Simulation summary

We ran DFT (r2SCAN) on the (10-10) surface plane of hexagonal Ti6MnP2 (P-62m, hexagonal) (film thickness 17.6 Å) (remark: doubtful) and found that its N(E) within ~0.2 eV of E_F is 0.731 states/eV per atom, its spin polarization near the Fermi level is 5.49 % and its maximum local spin moment is 1.696 μB.
When a (001) slab of AlSn4 (about 13 Å thick, with germanium in place of the outermost tin) is calculated with hybrid DFT (HSE06), the N(E) within ~0.2 eV of E_F is 0.399 states/eV per atom.
We ran hybrid DFT (HSE06) on the (110) surface plane of monoclinic Sr3In4Ge2 (C2/m, monoclinic) (film thickness 17.2 Å) and found that its N(E) within ~0.2 eV of E_F is 0.134 states/eV per atom.
When the (100) surface plane of monoclinic Ta2Pd4Au3 (C2/m, monoclinic) (film thickness 8.4 Å) is calculated with MS1, the N(E) within ~0.2 eV of E_F is 0.429 states/eV per atom.